We ran r²SCAN+D3(BJ)+SOC on monoclinic CI3F3Si in C2/m, monoclinic (at a pressure of 1.5 GPa) (remark: doubtful) and found that its mean electron mass is 1.07 m_e.
When CdAs2 in I4122 (+1% biaxial strain in the (110) plane) is calculated with mBEEF, the onset of strong absorption (10 per μm) is 1.804 eV, the reflectance at 589 nm is 42.43 %, the refractive index at 589 nm is 4.532, the extinction coefficient at 589 nm is 0.942, the refractive index at 193 nm is 1.278 and the extinction coefficient at 193 nm is 2.199.
We ran LDA on CrCo7 in P-6m2 (remark: doubtful) and found that its calculated band gap is 0.00 eV.
We ran PET-MAD-S 1.6 (machine-learned potential) on orthorhombic InSc3N4 in Imm2, orthorhombic (cell parameters taken from GaSc3N4) and found that its bulk modulus is 203 GPa.